Calculated properties

When gaseous GeH2(NCMe) (name: (acetonitrile)dihydridogermanium) is calculated with binary-encounter-Bethe (BEB) theory on G0W0 levels//ωB97X-D3(BJ) (remark: this method missed its lab check), the maximum total EI cross section is 11.8 Å².

We ran binary-encounter-Bethe (BEB) theory on G0W0 levels//ωB97X-D3(BJ) on gaseous GeMe3(NiPr2) (name: (diisopropylamino)trimethylgermane) (remark: this method missed its lab check) and found that its maximum total EI cross section is 34.0 Å².

When gaseous BClI2 (name: chlorodiiodoborane) is calculated with binary-encounter-Bethe (BEB) theory on Hartree-Fock orbitals with an ωB97M-V threshold (remark: this method missed its lab check), the maximum total EI cross section is 14.6 Å².

We ran binary-encounter-Bethe (BEB) theory on G0W0 levels//ωB97X-D3(BJ) on gaseous WF3 (name: tungsten trifluoride) (remark: not checked against measurements; a ground state's spin is unsure) and found that its maximum total EI cross section is 8.54 Å² and its electron kinetic energy at the ionisation cross-section peak (E_peak) is 100 eV.

When gaseous SbH2(NH2) (name: amidodihydridoantimony) is calculated with binary-encounter-Bethe (BEB) theory on G0W0 levels//ωB97X-D3(BJ) (remark: this method missed its lab check), the maximum total EI cross section is 8.54 Å².

When gaseous Si(OMe)3(OAc) (name: (acetato)trimethoxysilane) is calculated with binary-encounter-Bethe (BEB) theory on Hartree-Fock orbitals with an ωB97M-V threshold (remark: this method missed its lab check), the maximum total EI cross section is 21.5 Å².

We ran binary-encounter-Bethe (BEB) theory on G0W0 levels//ωB97X-D3(BJ) on gaseous P(OMe)2 (name: dimethoxophosphorus) (remark: this method missed its lab check) and found that its maximum total EI cross section is 12.8 Å².

We ran binary-encounter-Bethe (BEB) theory on Hartree-Fock orbitals with an ωB97M-V threshold on gaseous InH2(iPr) (name: dihydrido(isopropyl)indium) (remark: this method missed its lab check) and found that its maximum total EI cross section is 13.2 Å².

We ran binary-encounter-Bethe (BEB) theory on G0W0 levels//ωB97X-D3(BJ) on gaseous Ru(O2CH) (name: (formato)ruthenium) (remark: not checked against measurements) and found that its maximum total EI cross section is 12.6 Å² and its electron kinetic energy at the ionisation cross-section peak (E_peak) is 81 eV.

We ran binary-encounter-Bethe (BEB) theory on Hartree-Fock orbitals with an ωB97M-V threshold on gaseous Sn(O)Me2 (name: dimethyloxotin) (remark: this method missed its lab check) and found that its maximum total EI cross section is 11.9 Å².

When gaseous GeMe3(SiCl3) (name: trimethyl(trichlorosilyl)germane) is calculated with binary-encounter-Bethe (BEB) theory on Hartree-Fock orbitals with an ωB97M-V threshold (remark: this method missed its lab check), the maximum total EI cross section is 23.4 Å².

When gaseous IrOCl4 (name: tetrachlorooxoiridium) is calculated with binary-encounter-Bethe (BEB) theory on G0W0 levels//ωB97X-D3(BJ) (remark: not checked against measurements), the maximum total EI cross section is 20.1 Å² and the electron kinetic energy at the ionisation cross-section peak (E_peak) is 74 eV.

When gaseous Ru(vtms)(CO)3 (name: tricarbonyl(vinyltrimethylsilane)ruthenium) is calculated with binary-encounter-Bethe (BEB) theory on G0W0 levels//ωB97X-D3(BJ) (remark: not checked against measurements), the maximum total EI cross section is 33.7 Å² and the electron kinetic energy at the ionisation cross-section peak (E_peak) is 76 eV.

We ran binary-encounter-Bethe (BEB) theory on Hartree-Fock orbitals with an ωB97M-V threshold on gaseous Zn(NH2)2 (name: diamidozinc) (remark: this method missed its lab check) and found that its maximum total EI cross section is 8.04 Å².

When gaseous Co(EtCp)H (name: (ethylcyclopentadienyl)hydridocobalt) is calculated with binary-encounter-Bethe (BEB) theory on G0W0 levels//ωB97X-D3(BJ) (remark: not checked against measurements), the maximum total EI cross section is 20.9 Å² and the electron kinetic energy at the ionisation cross-section peak (E_peak) is 80 eV.

We ran binary-encounter-Bethe (BEB) theory on G0W0 levels//ωB97X-D3(BJ) on gaseous Ir(acac)2 (name: bis(acetylacetonato)iridium) (remark: not checked against measurements) and found that its maximum total EI cross section is 40.8 Å² and its electron kinetic energy at the ionisation cross-section peak (E_peak) is 76 eV.

When gaseous SiF3(OMe) (name: trifluoro(methoxy)silane) is calculated with binary-encounter-Bethe (BEB) theory on G0W0 levels//ωB97X-D3(BJ) (remark: this method missed its lab check), the maximum total EI cross section is 9.75 Å².

We ran binary-encounter-Bethe (BEB) theory on Hartree-Fock orbitals with an ωB97M-V threshold on gaseous AlMe(NMe2) (name: (dimethylamido)(methyl)aluminium) (remark: this method missed its lab check) and found that its maximum total EI cross section is 14.2 Å².

When gaseous AlH(OiPr) (name: hydrido(isopropoxo)aluminium) is calculated with binary-encounter-Bethe (BEB) theory on Hartree-Fock orbitals with an ωB97M-V threshold (remark: this method missed its lab check), the maximum total EI cross section is 12.8 Å².

When gaseous Ti(SiH3)Cl3 (name: trichloro(silyl)titanium) is calculated with binary-encounter-Bethe (BEB) theory on G0W0 levels//ωB97X-D3(BJ) (remark: not checked against measurements), the maximum total EI cross section is 18.2 Å² and the electron kinetic energy at the ionisation cross-section peak (E_peak) is 68 eV.

When gaseous ZnMe(NEt2) (name: (diethylamido)(methyl)zinc) is calculated with binary-encounter-Bethe (BEB) theory on Hartree-Fock orbitals with an ωB97M-V threshold (remark: this method missed its lab check), the maximum total EI cross section is 18.9 Å².

When gaseous S(NHMe)(NEtMe) (name: (ethylmethylamido)(methylamido)sulfur) is calculated with binary-encounter-Bethe (BEB) theory on G0W0 levels//ωB97X-D3(BJ) (remark: this method missed its lab check), the maximum total EI cross section is 21.0 Å².

We ran binary-encounter-Bethe (BEB) theory on G0W0 levels//ωB97X-D3(BJ) on gaseous ScH2(NH2) (name: amidodihydridoscandium) (remark: not checked against measurements) and found that its maximum total EI cross section is 8.08 Å² and its electron kinetic energy at the ionisation cross-section peak (E_peak) is 67 eV.

We ran binary-encounter-Bethe (BEB) theory on G0W0 levels//ωB97X-D3(BJ) on gaseous C3F6 (name: hexafluoropropene) (remark: this method missed its lab check) and found that its maximum total EI cross section is 11.4 Å².